Calculated properties

When tetragonal FeRh3Al2 (P4/mmm) is calculated with PBEsol+DMFT, the largest long-lived d-shell local moment in the paramagnetic state is 2.932 Bohr magnetons and the largest instantaneous d-electron local moment is 3.064 Bohr magnetons.